First-principles data

formula, symmetry, case, theory, remark, isotropic part of the zinc-67 hyperfine coupling [MHz], ⁶⁷Zn anisotropic hyperfine constant b (A∥ = a + 2b) [MHz]
monoclinic InGaZnO₄, "P2/m, #10", "Zn_In defect, Ga and Zn ordered in rows, charge 0, spin 1/2, on the In site with 6 O at a mean 2.19 Å, about C2h symmetry, nucleus: Zn with 6 O at 2.04 to 2.29 Å, part of the defect, 2.04 Å from the atom with the most spin", HSE06, the isotropic part lacks core polarization, -98.8, -15.1
ZnO, -, "V_Zn defect, charge -1, spin 1/2, about Cs symmetry, nucleus: Zn with 4 O at 1.94 to 2.00 Å, 2.0 Å from the atom with the most spin, mean of 2 alike", DD-PBE0 on HSE06 geometries, the isotropic part lacks core polarization, -18.5, -1.76